At the AM05 level, cubic CdSiF6 (Fm-3m, cubic) shows a mean electron effective mass of 0.55 m_e.
At the r2SCAN level, Sr2ZnO3 (Immm) (remark: doubtful: two programs disagree under PBEsol) shows a mean electron effective mass of 0.41 m_e.
According to HSE06, orthorhombic ordered In0.8Al0.2Sb0.8As0.2 (Imm2, orthorhombic) has a mean electron effective mass of 0.03 m_e.
At the rVV10 level, rhombohedral TiCu2Br6 (R-3, rhombohedral) (remark: doubtful) shows a mean electron effective mass of 1.95 m_e.
At the vdW-DF-cx level, cubic Y2BaO4 (Fd-3m, cubic) shows a mean electron effective mass of 0.43 m_e.
At the r2SCAN level, tetragonal Cd2Na3Cl7 (I4/mmm, tetragonal) shows a mean electron effective mass of 0.47 m_e.
According to LDA, rhombohedral PbB2HfSe6 (R-3, rhombohedral) has a mean electron effective mass of 0.30 m_e.
According to r2SCAN+rVV10, trigonal Li2SiF6 (P-31m, trigonal) has a mean electron effective mass of 0.69 m_e.
According to r2SCAN, trigonal ordered In0.25Al0.75Sb0.5P0.5 (P3m1, trigonal) has a mean electron effective mass of 0.15 m_e.
According to SG4, rhombohedral Li2NaP (R3m, rhombohedral) has a mean electron effective mass of 0.16 m_e.
According to BLYP+U, SbAsO4 (I41md) has a mean electron effective mass of 0.70 m_e.
According to LDA (VWN), trigonal PtSnS4 (P3m1, trigonal) (1 + 1 superlattice) has a mean electron effective mass of 0.52 m_e.